Formula & Symmetry & Case & Method & Remark & Result \\
\hline
Lu₂MoO₆ & I4̄2m & substitutional Zr impurity at the Lu site (ZrLu), on 1 of 8 sublattice sites & PBEsol & doubtful: the moment doesn't fit the electron count, so bands are partly filled on this k-mesh & calculated widest gap near the Fermi level 3.163 eV; calculated gap between filled and empty levels 0.000 eV \\
Ca₂Pt₆Si₃ & P31m & neutral Si-on-Pt antisite defect (SiPt) (10-fold site), 33-atom supercell, elemental reference states & r2SCAN & - & formation energy 0.72 eV \\
Mg₂LaZn₂(100) & I4/mmm & 4.3-Å-thick slab & HSE12 & doubtful: it includes the strain energy of another functional's geometry & surface energy 0.96 J/m² \\
CaPdIn₂ & Cmcm & - & PBEsol & - & formation energy -0.65 eV per atom \\
CoRhAs2P2 & Pc & - & r²SCAN0 & - & onset of strong absorption (10 per μm) 2.163 eV; reflectance at 589 nm 45.66 %; refractive index at 589 nm 5.144; extinction coefficient at 589 nm 0.346; refractive index at 193 nm 1.964; extinction coefficient at 193 nm 2.987 \\
Hg₂Zn₃S₃Te₂ & Cm & - & Stillinger-Weber (force field) & - & shear modulus (Hill average) 26.60 GPa; Young's modulus (Hill average) 71.31 GPa; highest zone-centre vibration of the computed cell 426.5 cm⁻¹; Poisson's ratio (Hill average) 0.340; longitudinal speed of sound in a polycrystal 4.188 km/s; transverse speed of sound in a polycrystal 2.061 km/s \\
Cu₆Zn₅Al & C2/m & substitutional Pd impurity at the Cu site (PdCu) (next to 1 Al and 7 Zn), on 1 of 18 sublattice sites & r2SCAN & - & lattice constant a 4.191 Å; lattice constant b 12.57 Å; lattice constant c 5.740 Å; mean distance from the doped site to its 8 nearest neighbours 2.587 Å; change in volume per atom 0.802 % \\
Ag₂TaNbO₆ & P4/mmm & - & HSE06 & - & density 7.866 g/cm³; mean distance to the nearest neighbour 2.139 Å; mean distance from Ta to its 6 nearest neighbours 1.979 Å; mean distance from Nb to its 6 nearest neighbours 1.975 Å \\